DFT results

According to ωB97M-V//ωB97X-D3(BJ), gaseous ZnS (name: zinc monosulfide) (remark: not checked against measurements) has a vertical ionization energy of 8.57 eV, an adiabatic ionization energy of 8.52 eV, a vertical electron affinity of 2.31 eV and an anion vertical detachment energy of 2.39 eV.
At the r2SCAN level, a single O2 molecule in an interstitial position in amorphous 1:1 Ga-Zn oxide (in charge state 0, as molecular O2 with triplet spin and no metal–oxygen bonds) (remark: a learned potential made the glass) shows a O-O bond length of 1.204 Å, a highest harmonic wavenumber of the defect's atoms, with the host held of 1572 cm-1 and a mean Bader charge of that O of -0.06 e.